DFT results

* PrAgPb (P63mc, hexagonal): MS1 (remark: not the ground state) formation energy -0.72 eV/atom
* Sr3NiAu (C2/m, monoclinic), (1 1 0) surface plane, 12.0 Å film: HSE06 work function 2.56 eV
* SrGa6 (P4/mmm, tetragonal), Hg_{Ga} (3-fold site), 1 in 24: PBEsol+D3 density of states within about 0.4 eV of the Fermi level 0.306 states/eV per atom
* MoZnInF6 (P312): r2SCAN largest spin moment on one atom 1.994 μB
* Li3Tl2Br5 (C2/m, monoclinic), Vac_{Br}[0] (site 3 of 3), 30-atom cell, from the pure elements: PET-OMat-S (machine-learned potential) formation energy 3.00 eV
* infinite-layer SrCuO2, Si_{Cu}, 1 in 8: HSE06 (remark: doubtful: the cell isn't fully relaxed) density of states within about 0.4 eV of the Fermi level 0.161 states/eV per atom
* C15 TiCo2 (Fd-3m), Y substituting for Ti, 1 in 8: r2SCAN density of states within about 0.4 eV of the Fermi level 1.299 states/eV per atom
* MoIr2 (Pnma), (100) surface, 9.5 Å film: PBEsol surface energy 3.34 J/m2